Simulation summary

Formula, Space group, Case, Method, Remark, Result
zinc-blende SiGe, F-43m, "Pd on Si's site, an ordered alloy, charge +1, spin 1/2, about C3v symmetry, nucleus: Si with 4 Ge at 2.39 to 2.41 Å, 6.19 Å from the atom with the most spin, mean of 3 alike", DFT-HSE06, sensitive to the k-mesh; the isotropic part lacks core polarization, principal ²⁹Si hyperfine value (smallest in size) -13.5 MHz; principal ²⁹Si hyperfine value (middle in size) -14.1 MHz; principal ²⁹Si hyperfine value (largest in size) -26.9 MHz
Ta4N3, I4/mmm, "Ir migration by the interstitial mechanism, vacancy-ordered rock-salt structure", DFT-r2SCAN, -, Bader charge of Ir (in the lowest state) -1.58 e; magnetic moment of Ir (in the lowest state) 0 μB; relaxation volume (in the lowest state) 18.2 Å³; shortest Ir-Ta distance (in the lowest state) 2.34 Å
gaseous IrS3, -, name: iridium trisulfide, binary-encounter-Bethe (BEB) theory on G0W0 levels//ωB97X-D3(BJ), not checked against measurements; spin-contaminated, total electron-impact ionization cross section at 70 eV 17.3 Å²; total electron-impact ionization cross section at 100 eV 16.4 Å²; total electron-impact ionization cross section at 200 eV 12.5 Å²; total electron-impact ionization cross section at 500 eV 7.12 Å²; total electron-impact ionization cross section at 1000 eV 4.26 Å²
otherwise H-passivated (111) surface of Si, -, "band of the bend of GeH bonded to three Si (2 modes per cell) at the reacting site before the step Cl* + H* → HCl(g) (at two neighbouring top atoms (Ge-Cl and Ge-H)), 1.2 nm² cell", r2SCAN+rVV10, not checked against measurements, "infrared intensity (per cell, field normal to the surface) 0.0 km/mol"
a-InGaZnO₄ cooled at a rate of 3 × 10¹² K/s, -, "O atom (bonded to 1 In and 3 Ga; to 1 In and 2 Ga without the defect; 3.62 Å from the defect) at interstitial H (charge -1; as a hydroxyl; nearest metals Zn at 2.5 Å, In at 2.6 Å, In at 2.7 Å, In at 2.7 Å and In at 2.7 Å)", HSE06 on r2SCAN geometries, "such values missed their lab check; a learned potential made the glass; metals trap two of the electrons, and in HSE06 such forms are almost never as stable as charge +1; includes a lasting rearrangement of the glass", quadrupole coupling C_Q of ¹⁷O 2.23 MHz
amorphous Ga-Zn oxide (Ga:Zn = 2:1), -, "Ga atom (bonded to 4 O at 1.80 to 1.89 Å), defect-free, quenched sample 6", LAK on r2SCAN geometries, such values missed their lab check; a learned potential made the glass, quadrupole coupling C_Q of ⁷¹Ga 22.1 MHz
"Ga/P co-substituted Hf₀.₅Zr₀.₅O₂ (monoclinic, P21/c) with cation fractions of 6.25% and 6.25%, respectively", -, "stress-free, one quasi-random Hf14Zr14Ga2P2O64 cell", r2SCAN+rVV10, -, effective coordination number of P 4.0; mean bond length of P 1.552 Å; effective coordination number of O 2.9; mean bond length of O 2.036 Å
individual Fe adatom on a bare (-111)-oriented monoclinic HfO₂ substrate, -, -, HSE06+D3(BJ)//r2SCAN+rVV10, "the same calculation in r2SCAN+rVV10 missed its lab check on metal adatoms; the adatom is metastable, as it's lower once it enters or rearranges the surface; functionals disagree on its spin", adsorption energy from the free atom (negative if bound) -1.818 eV
the reaction Ru(cyclo[CH2CHCHCHCHCH])(PhEt)* → Ru(PhEt)* + cyclo[CH2CHCHCHCHCH]* on Ru(10-11), -, PhEt: ethylbenzene, harmonic transition-state theory on RPBE//rev-vdW-DF2, "an adsorbate's ring lies on the surface, and has nearly left its metal; the saddle is mainly another motion than the bond's breaking", log10 of the forward rate constant in s⁻¹ (200 °C) 9.4; log10 of the forward rate constant in s⁻¹ (300 °C) 10.0; log10 of the forward rate constant in s⁻¹ (400 °C) 10.5
wurtzite GaN, P63mc, "Mn on Ga's site next to S on N's site, charge 0, spin 5/2, about Cs symmetry, nucleus: Ga with 3 N at 1.91 to 1.92 Å and 1 S at 2.23 Å, 3.72 Å from the atom with the most spin, mean of 2 alike", DFT-HSE06, the isotropic part lacks core polarization, principal ⁶⁹Ga hyperfine value (smallest in size) 2.75 MHz; principal ⁶⁹Ga hyperfine value (middle in size) 3.16 MHz; principal ⁶⁹Ga hyperfine value (largest in size) 4.46 MHz
gaseous CoH2Cl, -, name: chlorodihydridocobalt, binary-encounter-Bethe (BEB) theory on G0W0 levels//ωB97X-D3(BJ), "not checked against measurements; a ground state's spin is unsure; a species has a lower, rearranged form", "electron-impact ionization rate coefficient (Maxwellian electrons, kT = 2 eV) 1.8e-16 m³/s; electron-impact ionization rate coefficient (Maxwellian electrons, kT = 3 eV) 1.5e-15 m³/s; electron-impact ionization rate coefficient (Maxwellian electrons, kT = 5 eV) 1e-14 m³/s; electron-impact ionization rate coefficient (Maxwellian electrons, kT = 10 eV) 5.1e-14 m³/s"
reaction in which H₂O₂ in water oxidizes the gallium–arsenic bond of the GaAs model cluster Ga(OH)₂(H₂O)-AsH₂, -, "3 further explicit waters, etchant at 1 mol/L, multistep oxidation", ωB97M-V/C-PCM//B3LYP-D4, "this method missed its lab check; probably too high, as this functional overestimates saddles with a long O-O bond; includes the metal's uptake of water; the metal may hold too few waters", "Gibbs energy of the second transition state relative to the separated reactants (Ga-O forms, As-O forms, Ga-As breaks and O-O breaks, 25 °C) 120.3 kJ/mol"
the gas-phase abstraction Sc(acac)3 + H → Sc(CH3C(O)CHC(CH2)O)(acac)2 + H2, -, acac: acetylacetonate, ωB97M-V//ωB97X-D3(BJ), this method missed its lab check on activation energies, "activation enthalpy at 298 K (from separated reactants, doublet path) 29.3 kJ/mol"
Si_Se defect in a free-standing 1T-HfSe₂ monolayer, -, -, r2SCAN+rVV10, depends on the cell's size; such values missed their lab check, transition level above valence band (0/-1) 0.64 eV; transition level below conduction band (0/-1) 0.31 eV; transition level relative to the vacuum level (0/-1) -5.26 eV
β-SiC, -, "zinc on the silicon site, 3C polytype, charge -1, spin 1/2, about C3v symmetry, nucleus: Si with 4 C at 1.86 to 1.90 Å, 1.86 Å from the atom with the most spin, mean of 3 alike", r2SCAN on HSE06 geometries, -, net spin on the atom (in its Voronoi cell) 0.003 electrons
the aqueous cleavage of the Si-O bond of Si(OH)3-OC(O)CH3 (a cluster model of deposited SiO2) by OH⁻, -, "3 further explicit waters, etchant at 1 mol/L, associative path", ωB97M-V/C-PCM//B3LYP-D4, this method missed its lab check; the change with temperature is unreliable, "log10 of the Eyring rate per bond in s⁻¹ (80 °C, 1 mol/L of etchant) 5.1"